First-principles data

(10-11) Ba2SeH2 surface in P-3m1, film thickness 6.9 Å by DFT-HSE06 -> electron affinity χ 1.25 eV
(11-20) Li2S surface in P63/mmc, film thickness 7.8 Å by LAK -> electron affinity χ 1.64 eV
YInI6, neutral Y vacancy in a sheet, 32-atom cell by r2SCAN+D3(BJ) -> electron affinity χ 5.60 eV
Hf5S5Se3Te2 in Cm, sheet, 2 layers thick by rVV10 (remark: doubtful) -> electron affinity χ 5.02 eV
(11-20) InB3N4 surface in P3m1, film thickness 6.9 Å by DFT-HSE06 -> electron affinity χ 4.14 eV
Li2SeI6 in R-3, sheet, 1 ML by rVV10 -> electron affinity χ 4.86 eV
(010) WCs2O2F4 surface in C2/m, film thickness 12.3 Å by r2SCAN+rVV10 -> electron affinity χ 3.02 eV
(100) LiAs surface in P21/c, film thickness 10.2 Å by WC -> electron affinity χ 3.03 eV
Bi3GaO6 in P21/c, (001) surface, 8.1 Å film by DFT-r2SCAN -> electron affinity χ 2.44 eV
ordered AgBr0.5I0.5 in P63mc, sheet, 2 layers thick by DFT (LDA) (remark: doubtful) -> electron affinity χ 5.16 eV
(110) LiPF6 surface in Fm-3m, film thickness 12.9 Å by optB88-vdW -> electron affinity χ 2.46 eV
(100) VAgRb2Se4 surface in Fddd, film thickness 5.9 Å by HISS -> electron affinity χ 3.05 eV
(100) SnKBr3 surface in Cmcm, film thickness 8.6 Å by DFT-HSE06 -> electron affinity χ 2.49 eV
(100) Ga2In2BAs5 surface in I-4m2, film thickness 7.9 Å by HISS -> electron affinity χ 4.12 eV
As in P-3m1, sheet, 2 layers thick by r2SCAN+D3(BJ) -> electron affinity χ 4.07 eV
(001) TlNa4I5 surface in Immm, film thickness 11.5 Å by DFT-HSE06 -> electron affinity χ 1.90 eV
(100) Pd2Te2SeS surface in P21, film thickness 6.1 Å by DFT-r2SCAN -> electron affinity χ 4.51 eV
(110) Bi2SnMg surface in I-42d, film thickness 14.2 Å by DFT-PBEsol -> electron affinity χ 4.27 eV
(010) Pb2CaTe3 surface in Immm, film thickness 12.8 Å by vdW-DF3-opt1 -> electron affinity χ 3.38 eV
SrSnO3 in Cmcm, (110) surface, 6.1 Å film by AM05 -> electron affinity χ 3.18 eV
(010) Hg2CdS3 surface in Cc, film thickness 6.2 Å by HISS+SOC -> electron affinity χ 4.10 eV
FeAsTe in P21/c, (010) surface, 12.1 Å film by v2-sregTM -> electron affinity χ 4.85 eV
GeO in Imm2, sheet, 4 layers by r2SCAN+rVV10 -> electron affinity χ 3.20 eV
(100) BaRbBr3 surface in Pmmn, film thickness 9.8 Å by DFT-PBEsol -> electron affinity χ 2.10 eV